Formula & Space group & System & Theory & Workfunction [eV] \\
\hline
Sc5AuCu4 & P4/mmm & (110) surface, 9.2 Å film & PBEsol & 3.57 \\
CuGaAl (100) surface & P4/nmm & 4.1 Å film & LDA & 4.68 \\
NiSn & P6/mmm & (10-11) surface, 5.2 Å film & PBEsol & 4.37 \\
Ba$_{2}$Mg$_{6}$In (100) surface & C2/m & 10.6 Å film & PBEsol & 2.82 \\
HfZrTi$_{2}$As$_{2}$ (100) surface & I4mm & 7.5 Å film & PBEsol & 3.82 \\
Zr$_{2}$Zn$_{3}$ (100) surface & P4/mbm & 12.9 Å film & r²SCAN+D3(BJ)-ATM & 3.28 \\
ZrTiSe$_{2}$Te$_{2}$ & Pm & ultrathin sheet, 2 layers & LDA & 5.29 \\
TiPdAl & P63/mmc & (10-10) surface, 3.8 Å film & MS-B86bl & 4.38 \\